Computed values

PBE predicts that monoclinic ordered Sn0.5Ge0.25Si0.25O2 (space group P2/m) has a density of 6.047 g/cm³, a mean nearest-neighbour (NN) spacing of 1.901 Å, a unit-cell parameter a of 4.591 Å, a lattice parameter b of 3.030 Å, a cell parameter along the c axis of 9.201 Å and a β (conventional cell) of 91.34 deg. PBEsol gives monoclinic ZrGeSi4N8 (space group Pm) a density of 3.894 g/cm³, a mean nearest-neighbour (NN) spacing of 1.771 Å, a unit-cell parameter a of 7.866 Å, a lattice parameter b of 3.020 Å, a cell parameter along the c axis of 7.918 Å and a β (conventional cell) of 118.3 deg. PBEsol predicts that monoclinic AgPdZn2 (space group P2/m) has a density of 9.751 g/cm³, a mean nearest-neighbour (NN) spacing of 2.658 Å, a mean Ag–neighbor distance (12 nearest neighbors) of 2.755 Å and a mean Pd–neighbor distance (12 nearest neighbors) of 2.755 Å. PBEsol gives rhombohedral ordered Ga0.5In0.5ScO3 (space group R3) a density of 5.382 g/cm³, a mean nearest-neighbour (NN) spacing of 2.021 Å, a unit-cell parameter a of 5.289 Å, a cell parameter along the c axis of 14.15 Å, a mean In–neighbor distance (6 nearest neighbors) of 2.196 Å and a mean Sc–neighbor distance (6 nearest neighbors) of 2.121 Å. PBE predicts that GaScSb2SeTe5 (space group Pm) has a density of 5.205 g/cm³, a mean nearest-neighbour (NN) spacing of 2.741 Å, a unit-cell parameter a of 7.417 Å, a lattice parameter b of 4.189 Å, a cell parameter along the c axis of 11.25 Å and a β (conventional cell) of 101.2 deg. PBEsol predicts that monoclinic ordered Cd2P3I0.5Cl0.5 (space group C2) has a density of 4.859 g/cm³, a mean nearest-neighbour (NN) spacing of 2.415 Å, a unit-cell parameter a of 8.102 Å, a lattice parameter b of 9.141 Å, a cell parameter along the c axis of 7.482 Å and a β (conventional cell) of 100.3 deg. PBEsol predicts that monoclinic AlIn2P2As (space group Cm) has a density of 4.462 g/cm³, a mean nearest-neighbour (NN) spacing of 2.456 Å, a unit-cell parameter a of 15.19 Å, a lattice parameter b of 4.095 Å, a cell parameter along the c axis of 9.790 Å and a β (conventional cell) of 105.8 deg. PBEsol predicts that monoclinic In2Ga3AlAs5P (space group Cm) has a density of 5.033 g/cm³, a mean nearest-neighbour (NN) spacing of 2.457 Å, a unit-cell parameter a of 15.14 Å, a lattice parameter b of 4.061 Å, a cell parameter along the c axis of 9.723 Å and a β (conventional cell) of 105.9 deg.